First-principles data

- bcc Na (100)/tetragonal Ni$_{3}$P (110) junction: r2SCAN+rVV10 ideal work of separation 1.36 J m-2, d$_{min}$ (film–substrate) 2.77 angstrom, work function of the film minus that of the substrate -2.22 eV